Eu2N2Yb [P-3m1] / r2SCAN+rVV10 / distance between the nearest europium and nitrogen atoms 2.41 angstrom / distance between the nearest ytterbium and nitrogen atoms 2.47 angstrom
GaMg4Zn [P4/mmm] / r2SCAN / distance between the nearest magnesium and zinc atoms 2.83 angstrom / distance between the nearest magnesium and gallium atoms 2.88 angstrom
Ba6NP2Se [P21/c] / r2SCAN+rVV10 / formation energy per atom -1.22 eV per atom
Ga4Ir3Sr [P4/mmm] / r2SCAN / width of the hyperbolic frequency range 0.00 eV / average imaginary part of the interband relative permittivity (800–2500 nm) 37
Al2K2O10Si3 [Fdd2] / r2SCAN / average Bader volume per K atom 21.9 Å^3 / average Bader volume per Al atom 3.5 Å^3 / average Bader volume per Si atom 2.7 Å^3 / average Bader volume per O atom 18.4 Å^3
MgN2Zn2 [P-3m1] / HSE06 / computed VBM–CBM gap 1.45 eV
F6PuZn [Fm-3m] / r2SCAN / magnetic moment per atom 0.00 Bohr magnetons per atom
CsFeAlF6 [Pnma] / r2SCAN+U / number of 5p electrons per cesium atom in filled states 6.0 / band center ε_5p − E_VBM of occupied Cs states -7.85 eV / number of 3d electrons per iron atom in filled states 6.1 / band center ε_3d − E_VBM of occupied Fe states -3.19 eV / number of 3p electrons per aluminum atom in filled states 0.5 / band center ε_3p − E_VBM of occupied Al states -7.00 eV
S8TaTi3 [R-3m] / r2SCAN+rVV10 / ħω_p (intraband, unscreened) 2.67 eV / smallest principal Drude plasma energy ħω_p 1.33 eV / first (lowest) plasmon energy 0.69 eV / spectral width of the transmission window above the plasmon 0.00 eV / total solar absorptance of an opaque surface 64 % / visible transmittance T_vis at a film thickness of 10 nm 42 %
Au8Ga [I4/mmm] / r2SCAN / ħω_p (intraband, unscreened) 7.11 eV / smallest principal Drude plasma energy ħω_p 6.92 eV / −ε1/ε2 at 633 nm 2.3 / total solar absorptance of an opaque surface 22 % / visible transmittance T_vis at a film thickness of 10 nm 48 % / width of the hyperbolic frequency range 0.00 eV
AlPtRh2 [Cmmm] / r2SCAN / computed band gap including spin-orbit coupling 0.00 eV
BaPdSn2Zn [P4/nmm] / r2SCAN / reflectance at 450 nm 44 % / reflectance at 550 nm 44 % / reflectance at 633 nm 52 % / reflectance at 650 nm 55 %
C17H12ClNO [P-1] / r2SCAN+rVV10 / distance between the nearest hydrogen and nitrogen atoms 1.04 angstrom / distance between the nearest carbon and hydrogen atoms 1.08 angstrom / distance between the nearest carbon and oxygen atoms 1.25 angstrom / distance between the nearest carbon and nitrogen atoms 1.36 angstrom / nearest-neighbour C–C distance 1.37 angstrom / distance between the nearest carbon and chlorine atoms 1.74 angstrom
Br6FeMn [C2/c] / r2SCAN+U+rVV10 / number of 3d electrons per manganese atom in filled states 5.2 / band center ε_3d − E_VBM of occupied Mn states -3.85 eV / number of 3d electrons per iron atom in filled states 5.9 / band center ε_3d − E_VBM of occupied Fe states -6.05 eV / number of 4p electrons per bromine atom in filled states 5.4 / band center ε_4p − E_VBM of occupied Br states -2.02 eV
K2MnO12V4 [P21/c] / r2SCAN+U / local magnetic moment on Mn 4.12 μ_B
Ca5Sn [Cmmm] / r2SCAN / density of states at the Fermi energy including spin-orbit interaction 0.59 per eV per atom
La5In3O [I4/mcm] / r2SCAN / average Bader volume per La atom 27.0 Å^3 / average Bader volume per In atom 42.7 Å^3 / average Bader volume per O atom 14.7 Å^3
AlBr8Cu2 [P-1] / r2SCAN+rVV10 / distance between the nearest copper and bromine atoms 2.36 angstrom / distance between the nearest aluminum and bromine atoms 2.45 angstrom
CsAcSeS [R3m] / r2SCAN+SOC / spin-orbit split-off energy 0.33 eV / magnitude of the valence-band spin splitting 0.00 meV / energy separation of the spin-split conduction bands 0.00 meV
Rh2TaTi [P4/mmm] / r2SCAN / distance between the nearest tantalum and rhodium atoms 2.74 angstrom / distance between the nearest titanium and rhodium atoms 2.74 angstrom
La8SnBi3Te4 [R-3m] / r2SCAN+rVV10 / C11 95.4 GPa / C12 29.2 GPa / C13 43.4 GPa / C33 76.9 GPa / C44 47.7 GPa / C14 -21.1 GPa
H2I4LaY [P-6m2] / r2SCAN+rVV10 / number of 5p electrons per iodine atom in filled states 5.2 / band center ε_5p − E_VBM of occupied I states -1.79 eV
Br2CuSe6 [P-1] / r2SCAN+rVV10 / number of 3d electrons per copper atom in filled states 9.5 / band center ε_3d − E_VBM of occupied Cu states -2.54 eV / number of 4p electrons per selenium atom in filled states 4.0 / band center ε_4p − E_VBM of occupied Se states -3.19 eV / number of 4p electrons per bromine atom in filled states 5.5 / band center ε_4p − E_VBM of occupied Br states -2.34 eV
Sr2LaPt [P4/nmm] / r2SCAN / average Sr Bader charge 0.21 e / average La Bader charge 1.43 e / average Pt Bader charge -1.85 e
In2Mg2Pd3 [R-3m] / r2SCAN / shear modulus 40.3 GPa / Young's modulus of elasticity 106 GPa / Poisson's coefficient ν 0.32 / ρ_calc 7.66 g cm⁻³ / bulk modulus (K) 94.1 GPa / universal anisotropy factor AU 0.09
Br7GaZr [Pc] / r2SCAN+rVV10 shifted to the HSE06 gap / refractive index n (λ → ∞) 1.90 / high-frequency dielectric constant 3.60 / refractive index at 589 nm 1.96 / Δn (long-wavelength limit) 0.051 / birefringence at 589 nm 0.067 / Abbe number (νd) 18
Ce3K3S8Ti [R-3m] / r2SCAN+rVV10 / magnetic moment per atom 0.20 Bohr magnetons per atom
N6TiY5 [C2/m] / r2SCAN / shear modulus 135 GPa / Young's modulus of elasticity 325 GPa / Poisson's coefficient ν 0.20 / ρ_calc 5.85 g cm⁻³ / bulk modulus (K) 182 GPa / universal anisotropy factor AU 0.00
Ba2Cu3FO6Y [Pmmm] / r2SCAN / hole effective mass along the b axis 0.45 m_e / mh* (∥ a) 0.47 m_e / effective hole mass along the crystallographic c axis 37 m_e
Gd2SbI2 [P-3m1] / r2SCAN+rVV10 / magnetic moment per atom 0.00 Bohr magnetons per atom
Co4Si7Ti4 [I4/mmm] / r2SCAN / N(EF) 0.42 per eV per atom
HfIn6Zr5 [Immm] / r2SCAN / volume per atom 21.8 Å3/atom